DFT results

α-Al2O3 in R-3c, Si on Al's site next to a vacancy of O, charge -2, spin 1/2, about C1 symmetry, nucleus: Al with 5 O at 1.88 to 2.06 Å, 2.29 Å from the atom with the most spin / HSE06 (remark: the isotropic part lacks core polarization) / smallest-magnitude principal component of A(²⁷Al): 18.5 MHz / intermediate-magnitude principal component of A(²⁷Al): 20.3 MHz / ²⁷Al principal hyperfine constant Aii (largest in magnitude): 30.5 MHz